Within RPBE, orthorhombic TiGeSi(010) surface (space group Cmcm, #63) (remark: on (010), O next to Ge, H to Ge and Ti) is found to have a dissociative adsorption barrier of gas-phase H$_{2}$O (RPBE) of 1.15 eV, a RPBE activation energy for H$_{2}$O* dissociation of 1.21 eV and a DFT-RPBE transition state energy for dissociative chemisorption of H$_{2}$O of 1.15 eV.

Within RPBE, monoclinic AgAu$_{4}$Sn(13$\bar{1}$) surface (space group C2/m, #12) (remark: on (13−1), O next to Sn, H to Au) is found to have a dissociative adsorption barrier of gas-phase H$_{2}$O (RPBE) of 1.47 eV, a DFT-RPBE transition state energy for dissociative chemisorption of H$_{2}$O of 1.47 eV and a final-state energy E$_{FS}$ for H$_{2}$O dissociation (adjacent fragments, RPBE) of 0.84 eV.